Calculated properties

According to r2SCAN with HSE06 band edges, O-site N (N_O) in Hf3GeO8 (P-43m) (Wyck. 4e, frac. coords [0.2, 0.2, 0.2]) (remark: further charges may be stable) has a (+3/+2) level relative to the valence band maximum of 0.87 eV, a (+3/+2) level's depth below the conduction band minimum of 5.24 eV, a (+2/+1) level relative to the valence band maximum of 1.50 eV, a (+2/+1) level's depth below the conduction band minimum of 4.61 eV, a (+1/-1) level relative to the valence band maximum of 1.68 eV and a (+1/-1) level's depth below the conduction band minimum of 4.42 eV.
According to r2SCAN+rVV10 with HSE06 band edges, interstitial K in CsK2Sb (Fm-3m) has a (+1/0) level relative to the valence band maximum of 1.76 eV and a (+1/0) level's depth below the conduction band minimum of 0.01 eV.
According to r2SCAN+rVV10 with HSE06 band edges, interstitial Si (Si_i) in hexagonal BN has a (-1/-2) level relative to the valence band maximum of 4.81 eV and a (-1/-2) level's depth below the conduction band minimum of 0.71 eV.
According to PBE0, the complex formed by Ca-site Na and Ca-site Y (Na_Ca–Y_Ca) in cubic CaF2 (remark: the host may rearrange around Na_Ca–Y_Ca(-2)) has a (0/-2) level relative to the valence band maximum of 9.64 eV.
At the r2SCAN+rVV10 with HSE06 band edges level, a S-on-Cd antisite (S_Cd) in CdS (cadmium sulfide) (P63mc) (Wyck. 2b, frac. coords. 1/3 2/3 0.17) shows a (-1/-2) level relative to the valence band maximum of 1.85 eV and a (-1/-2) level's depth below the conduction band minimum of 0.32 eV.
At the r2SCAN+rVV10 with HSE06 band edges level, the S vacancy (V_S) in Ba3SnTeS4 (Cmcm) (Wyckoff site 8g, x = 0.23, y = 0.23, z = 0.25) (remark: further charges may be stable) shows a (+2/0) level relative to the valence band maximum of 0.71 eV and a (+2/0) level's depth below the conduction band minimum of 2.05 eV.
According to HSE, O-site N (N_O) in Ag2GaAlO4 (silver gallium aluminum oxide) (P-3m1) (2d (1/3, 2/3, z) with z = 0.08) (remark: further charges may be stable) has a (0/-1) level relative to the valence band maximum of 0.75 eV and a (0/-1) level's depth below the conduction band minimum of 1.68 eV.
According to r2SCAN with HSE06 band edges, the O vacancy (V_O) in Ba3Sr4O7 (barium strontium oxide) (Immm) (Wyckoff position 4j (0.5, 0, 0.07)) (remark: further charges may be stable) has a (+2/+1) level relative to the valence band maximum of 2.31 eV, a (+2/+1) level's depth below the conduction band minimum of 1.54 eV, a (+1/0) level relative to the valence band maximum of 3.75 eV and a (+1/0) level's depth below the conduction band minimum of 0.11 eV.
At the r²SCAN level, the complex formed by O-site F and Mg-site Ga (F_O–Ga_Mg) in MgO (magnesium oxide) shows a (+2/0) level relative to the valence band maximum of 3.89 eV.
According to r2SCAN with HSE06 band edges, N-site Si (Si_N) in Ba2CaC6O6N6 (R-3) has a (0/-1) level relative to the valence band maximum of 3.35 eV and a (0/-1) level's depth below the conduction band minimum of 2.68 eV.
At the r2SCAN with HSE06 band edges level, Ho on Li's site in Li3HoSb2 (P-3m1) (site 1a at 0 0 0) (remark: further charges may be stable; 4f levels left out) shows a (+2/+1) level relative to the valence band maximum of 0.11 eV, a (+2/+1) level's depth below the conduction band minimum of 0.03 eV, a (+1/0) level relative to the valence band maximum of 0.13 eV and a (+1/0) level's depth below the conduction band minimum of 0.01 eV.
At the HSE level, Si on Al's site in Al2Si2O7 (C2/c) shows a (+1/0) level relative to the valence band maximum of 6.31 eV, a (+1/0) level's depth below the conduction band minimum of 0.88 eV, a (0/-1) level relative to the valence band maximum of 6.33 eV, a (0/-1) level's depth below the conduction band minimum of 0.86 eV, a (-1/-2) level relative to the valence band maximum of 6.48 eV and a (-1/-2) level's depth below the conduction band minimum of 0.71 eV.